First-principles data

HgZnS2 (Pna21), (010) surface, 11.9 Å film | HISS (remark: doubtful: it includes the strain energy of another functional's geometry) | surface energy: 0.33 J/m²